manganosite (manganese monoxide), start: r²SCAN by spin-polarised G0W0@r2SCAN → r²SCAN-based G₀W₀ offset of the lowest unoccupied d level above the conduction band edge 1.79 eV